Computed values

α-cristobalite SiO$_{2}$(101) surface with 2.4 OSi(CH3)3 and 2.4 OH groups per nm², surface Si atom (bonded to O and 2 C, and to O of the adsorbate; 1.5 Å below the adsorbate-free surface's top heavy atom) beside reacted atomic O (turned into CH3O (with CH3 from the slab, on Si)), adsorption density 0.61 nm⁻² by HSE06 ΔSCF on r²SCAN+rVV10 geometries (remark: its lab check passed, but had no case like this; one of several forms of this termination; other products may be lower) => Si 2p3/2 XPS peak position on a binding-energy scale zeroed at the adsorbate-free surface's vacuum level and calibrated with one measured line 106.67 eV, Si 2p3/2 CLS relative to the substrate component -1.20 eV
Si(100)-(2×1), with one OH and one H on each dimer, and every OH on the same side of the row, surface Si atom (bonded to O and 3 Si; 1.5 Å below the surface's top heavy atom; one of 4 alike) by PBEsol ΔSCF on r²SCAN+rVV10 geometries => vacuum-referenced Si 2p3/2 core-level binding energy calibrated against one experimental peak 104.59 eV, Si 2p3/2 CLS relative to the substrate component 0.88 eV